With PBE, we obtain for MgZnW₂O₈ in P2 a minimum first-shell distance around Zn of 2.046 angstrom and a distance from Zn to its farthest first-shell neighbor of 2.258 angstrom.